Computed values

Ba2PdSe (space group R-3m)
functional: vdW-DF2
volume: 39.2 Å³ per atom